1. RhO2 (P42/mnm), (001) surface, 6.2 Å film: DFT (PBEsol) E<sub>surf</sub> 2.06 J m-2
2. wurtzite GaAs, Li<sub>i</sub><sup>×</sup>, Ga-rich limit, 36-atom supercell: DFT (LDA) formation enthalpy 0.11 eV